{"formula": "Cd1 Hg2 Mg1 Se4", "sg": "Pmm2", "xc": "PET-OMAD-S (machine-learned potential)", "Debye temperature from elastic constants [K]": 161.7}
{"formula": "Al1 Co1 Fe1 Ga1 Ni2 Ti2", "sg": "Pmm2", "case": "1 + 1 superlattice", "xc": "MS0", "net spin moment [μB/atom]": 0.38}
{"formula": "Co1 La1 P1 Si1", "sg": "P4/nmm", "xc": "r2SCAN meta-GGA", "near-Fermi-level density of states (DOS, window half-width ≈ 0.4 eV) [states/eV per atom]": 0.422, "spin polarization ratio near the Fermi energy [%]": 17.45, "largest local magnetic moment (spin contribution) [μ_B]": 0.670}
{"formula": "Nb1 Ta1 Te4", "sg": "P3m1", "case": "2 + 2 superlattice", "xc": "r²SCAN+D3(BJ)", "D_calc [g/cm^3]": 8.100, "average nearest-neighbor distance [Å]": 2.792, "unit-cell edge length a [Å]": 3.687, "cell length c [Å]": 27.31, "mean Nb–neighbor distance (6 nearest neighbors) [Å]": 2.796, "mean Ta–neighbor distance (6 nearest neighbors) [Å]": 2.790}
{"formula": "TiNiPt2Ga2", "sg": "Amm2", "xc": "HSE12", "computed energy gap [eV]": 0.00}
{"formula": "IrSnPb", "sg": "P4/nmm", "case": "1 + 1 superlattice", "xc": "DFT (PBEsol)", "formation energy [eV atom⁻¹]": -0.09}
{"formula": "Ag1 Ba1 Sb1", "sg": "P6₃/mmc", "xc": "r²SCAN+D3(BJ)", "remark": "doubtful: it includes the strain energy of another functional's geometry", "formation energy [eV atom⁻¹]": -0.91}
{"formula": "ZrSeTe", "sg": "P-3m1", "xc": "BEEF-vdW", "formation energy [eV atom⁻¹]": -1.10}